Computed values

Q: What does DFT-r2SCAN give for GaRhLa (Pnma)?
A: The V/N is 21 Å³ per atom.

Task: estimate the r2SCAN shifted to the HSE06 gap result for LiBaHf2F11 (I4/m).
Answer: no(589 nm) 1.56 and refractive index along the c axis at 589 nm 1.57